Simulation summary

We ran B3LYP-D4/C-PCM with no outer waters on the triply charged cation [Rh(NH3)(H2O)5]³⁺ in water (octahedral, S = 0) and found that its O–H bond length for the most positively charged H is 0.976 angstrom, its zero-point energy is 448.9 kJ mol⁻¹ and its ligancy of Rh is 6.
When aqueous [Ce(C4H2O4)(H2O)8]⁺ (capped square antiprismatic, doublet, ligand bound by 1 carboxyl O; ligand, in any protonation state: maleate) is calculated with B3LYP-D4/C-PCM with no outer waters, the O–H bond length for the most positively charged H is 0.970 angstrom, the zero-point energy is 659.6 kJ mol⁻¹ and the ligancy of Ce is 9.